Simulation summary

BaBiO$_2$Cl (Cmcm, No. 63) by WC => formation energy -2.14 eV/atom
CsCl-type AlRu(110) surface, 6.3 Å thick layer by PBE => density of states within about 0.2 eV of the Fermi level 0.934 states/eV per atom
NbWMo(010) surface (Fmm2, No. 42), 9.0 Å thick layer by PET-OMAD-S (machine-learned potential) => surface energy 2.89 J/m2
RuNiAl2 (P4/mmm), (110) surface, 10.5 Å film by r2SCAN => work function 4.85 eV
Si$_2$CGe(11-20) surface (P3m1, No. 156), 3.5 Å thick layer by LDA => density of states within about 0.2 eV of the Fermi level 0.106 states/eV per atom
CuPt-type In$_{0.5}$Ga$_{0.5}$P, neutral interstitial lithium, supercell size: 28 atoms, reference: pure elements by PET-OMAD-S (machine-learned potential) => formation energy -0.76 eV
ordered Si$_{1.25}$Ge$_{1.75}$N$_4$ (P1, No. 1), neutral nitrogen vacancy (site 15 of 16), supercell size: 28 atoms, reference: pure elements by MACE-MPA-0 (machine-learned potential) => formation energy 2.89 eV
ordered Cd$_{0.25}$Hg$_{0.75}$Se (P-42m, No. 111), magnesium atom occupying a mercury lattice site (site 2 of 2), -0.5% biaxial strain in the (001) plane, 1/12 doping by PBEsol => calculated gap between filled and empty levels 0.000 eV
In2GaSeS3 (P3m1), sheet, 2 layers by r2SCAN+rVV10 (remark: doubtful) => work function 3.83 eV
Sr3Ca (P63/mmc) by LDA (remark: doubtful) => density of states within about 0.4 eV of the Fermi level 1.139 states/eV per atom
Ta2WPtSi4 (Pm) by PBE => formation energy -0.20 eV/atom
Fe2CoNi (P4/mmm), (110) surface, 8.2 Å film by PBE => surface energy 1.89 J/m2
rock-salt ScN(001) surface (Fm-3m, No. 225), 11.2 Å thick layer by PW91 (remark: doubtful: it includes the strain energy of another functional's geometry) => surface energy 1.14 J/m2
Mo$_2$Co$_2$Ni (I4/mmm, No. 139) by PET-OMat-S (machine-learned potential) (remark: without LO-TO splitting) => highest zone-center phonon frequency 265 cm-1
Al5P4As (I-4), neutral Al-on-As antisite, 40-atom cell, from the pure elements by r2SCAN => formation energy 4.40 eV
VO2, (100) film, about 11 Å thick, with Se for the outermost O by r2SCAN (remark: doubtful: the cells may be in different spin or electronic states, so their differences needn't come from the stated change) => net magnetic moment 0.33 μB/atom
PdNb2S6 (C2/m) by vdW-DF-cx => volume 18.8 Å³/atom
AlCu(11-20) surface (R-3m, No. 166), 5.5 Å thick layer by PBEsol => mean distance to the nearest neighbour 2.473 Å, distance between the film's outermost nuclei 4.049 Å, shortest distance between two atoms 2.434 Å
CsTiICl2 (P4/mmm) by RPBE => calculated band gap 0.00 eV
Ta$_4$CN (P-3m1, No. 164), molybdenum atom occupying a tantalum lattice site (next to 3 C), 1 out of 16 by PET-OMat-S (machine-learned potential) => substitution energy 0.73 eV
ordered TiSi$_{0.5}$Ge$_{0.5}$ (C2/m, No. 12), neutral silicon on the germanium site, biaxially strained by +2.4% in the (001) plane (ordered-cell indices), supercell of 36 atoms by PBE => density of states within about 0.4 eV of the Fermi level 0.614 states/eV per atom
CrNbSeS$_3$, freestanding sheet by HSEsol => net magnetic moment 0.48 μB/atom
TaPbS2 (P63/mmc), In substituting for Pb, 1 in 8 by LDA (remark: doubtful) => substitution energy 0.09 eV
BaSrSbVO$_6$ (Pm, No. 6) by PBEsol => net magnetic moment 0.07 μB/atom